r2SCAN ΔSCF on r2SCAN+rVV10 geometries gives a surface Hf atom (bonded to 3 O and 4 F, and to O of the adsorbate; 2.1 Å below the adsorbate-free surface's top heavy atom) beside intact adsorbed HCOOH on fluorinated monoclinic HfO2(-111), with 18.3 F per nm² (coverage 0.76 per nm²) (remark: its lab check passed, but had no case like this; the surface is metastable, as it has a lower form; a bond of the surface opens; less sure for a transition metal in a compound) a Hf 4f7/2 binding energy shift relative to the substrate peak of 1.07 eV, an initial-state component of the Hf 4f7/2 binding energy shift with respect to the substrate line of 0.81 eV and a final-state relaxation term in BE(Hf 4f7/2) − BE(substrate Hf 4f7/2) of 0.26 eV.